Calculated properties

Crystal & System & Method & Remark & Result \\
\hline
a Ga vacancy near the interface of SiO2 on GaN(1-100) & 1.5 Å into the GaN from interface 2, at a site bonded to 4 N & HISS & one site in one model; one charge is only metastable; the defect moves or rebonds away from this site; the same calculation in HSE06 missed its lab check & E$_t$ − E$_v$ (+4/+3), GaN -0.08 eV \\
S-for-N substitution at a dangling-bond N back-bonded to two Si, near the Si$_3$N$_4$/GaN interface on the polar faces & GaN(0001)/a-Si$_3$N$_4$, Ga face, interface 1, distance 5.4 Å into a-Si$_3$N$_4$ & HISS & one site in one model; the glass itself may hold the carrier; the same calculation in HSE06 missed its lab check & E$_t$ − E$_v$ (+1/0), GaN 0.79 eV \\